PBEsol predicts that TiNb$_2$TaSi$_4$ (Pmm2, No. 25) (-2% uniaxial deformation along [100]) has an electronic density of states near the Fermi level (within about 0.2 eV) of 0.441 states/eV per atom, an E(ε) − E(0) of 0.596 meV per atom and a uniaxial stress (tension positive) of -0.615 GPa. PBE+SOC predicts that AuNiPdSn (P3m1, No. 156) (biaxially strained by -1.2% in the (11$\bar{2}$0) plane) has an electronic density of states near the Fermi level (within about 0.2 eV) of 0.520 states/eV per atom and an average Fermi velocity of 4.477 10⁵ m/s. r2SCAN predicts that CSi$_7$ (P$\bar{4}$3m, No. 215) (remark: doubtful) has an electronic density of states near the Fermi level (within about 0.2 eV) of 0.028 states/eV per atom. PBEsol predicts that CuMgSe$_2$ (R3m, No. 160) has an electronic density of states near the Fermi level (within about 0.2 eV) of 0.590 states/eV per atom and an average Fermi velocity of 3.589 10⁵ m/s. PBE predicts that LiReSbBi (I4/mmm) has an electronic density of states near the Fermi level (within about 0.2 eV) of 0.680 states/eV per atom and a degree of spin polarisation around E$_F$ of 7.65 %. WC gives MnZn$_3$ (Pm$\bar{3}$m, No. 221) (remark: not the ground state) an electronic density of states near the Fermi level (within about 0.2 eV) of 0.545 states/eV per atom, an average Fermi velocity of 4.671 10⁵ m/s, a degree of spin polarisation around E$_F$ of -10.59 % and a maximum atom-resolved spin moment of 2.461 μB. In the lab, MnZn3 (α) shows an ordered moment of 2.5 μB (for Mn, neutron diffraction). LDA predicts that Zr$_5$CN$_4$ (C2/m, No. 12) (biaxially strained by +3% in the (100) plane) has an electronic density of states near the Fermi level (within about 0.2 eV) of 0.293 states/eV per atom. BLYP predicts that Pd6Ge2Si (P-6) has an electronic density of states near the Fermi level (within about 0.2 eV) of 0.219 states/eV per atom. WC gives Hf2NO (R-3m) an electronic density of states near the Fermi level (within about 0.2 eV) of 0.402 states/eV per atom and an average Fermi velocity of 6.985 10⁵ m/s. PBE gives Cu$_2$Ni$_3$Sn$_2$ (Cm, No. 8) (+2.4% (100) biaxial strain, out-of-plane dimension fixed) an electronic density of states near the Fermi level (within about 0.2 eV) of 0.649 states/eV per atom, an E(ε) − E(0) of 12.86 meV per atom and a mean biaxial stress (tension positive) of 5.358 GPa. r2SCAN gives Co2NBr (P3m1) an electronic density of states near the Fermi level (within about 0.2 eV) of 0.469 states/eV per atom, an average Fermi velocity of 2.274 10⁵ m/s, a degree of spin polarisation around E$_F$ of 82.68 % and a maximum atom-resolved spin moment of 1.972 μB. optB88-vdW predicts that TiPtSi2 (Pmn21) (-1.5% biaxial strain in the (001) plane) has an electronic density of states near the Fermi level (within about 0.2 eV) of 0.432 states/eV per atom. PBEsol predicts that BaSrFeBiO$_6$ (F$\bar{4}$3m, No. 216) (+0.5% uniaxial deformation along [110]) (remark: not the ground state; doubtful) has an electronic density of states near the Fermi level (within about 0.2 eV) of 0.096 states/eV per atom and a degree of spin polarisation around E$_F$ of -75.38 %. PBEsol predicts that TiN has an electronic density of states near the Fermi level (within about 0.2 eV) of 0.403 states/eV per atom, an average Fermi velocity of 7.320 10⁵ m/s, an isotropic shear modulus μ (Hill approximation) of 201.5 GPa, a Young's modulus E in the Hill approximation of 494.1 GPa, a c$_{11}$ of 641.9 GPa and a c$_{12}$ of 130.5 GPa. In the lab, it shows a shear modulus of 173 GPa (Brillouin scattering), a Young's modulus of 440 GPa, a C11 of 625 GPa (cubic) and a C12 of 165 GPa (cubic). r2SCAN predicts that Ag$_3$CuNi$_2$Sn$_2$ (P$\bar{4}$m2, No. 115) has an electronic density of states near the Fermi level (within about 0.2 eV) of 0.403 states/eV per atom. RPBE gives InGaSb$_2$ (Pmmn, No. 59) an electronic density of states near the Fermi level (within about 0.2 eV) of 0.391 states/eV per atom. AM05 gives Ti$_2$VCu$_3$ (P3m1, No. 156) (P = 2 GPa) an electronic density of states near the Fermi level (within about 0.2 eV) of 0.919 states/eV per atom. PBE predicts that ZrNb$_2$N$_3$ (Immm, No. 71) (biaxially strained by +1.2% in the (100) plane) has an electronic density of states near the Fermi level (within about 0.2 eV) of 0.389 states/eV per atom, an E(ε) − E(0) of 5.314 meV per atom and a mean biaxial stress (tension positive) of 6.440 GPa. LDA predicts that Sn3As2 (Pn-3m) (remark: doubtful: the k-mesh, or the interpolation on it, may be too coarse) has an electronic density of states near the Fermi level (within about 0.2 eV) of 0.263 states/eV per atom. LDA gives SbTaSe$_4$ (Cmmm, No. 65) an electronic density of states near the Fermi level (within about 0.2 eV) of 0.276 states/eV per atom. PBEsol predicts that Ba$_2$Ag$_2$CS (P$\bar{6}$m2, No. 187) (remark: doubtful) has an electronic density of states near the Fermi level (within about 0.2 eV) of 0.122 states/eV per atom. PBEsol gives NiCoIn (P6$_3$/mmc, No. 194) an electronic density of states near the Fermi level (within about 0.2 eV) of 1.146 states/eV per atom, a degree of spin polarisation around E$_F$ of -35.40 % and a maximum atom-resolved spin moment of 0.441 μB. LDA gives Li4SnSiP4 (Amm2) (at 12 GPa) an electronic density of states near the Fermi level (within about 0.2 eV) of 0.178 states/eV per atom. LDA predicts that YBiTeSe (R3m) has an electronic density of states near the Fermi level (within about 0.2 eV) of 0.518 states/eV per atom and an average Fermi velocity of 4.737 10⁵ m/s.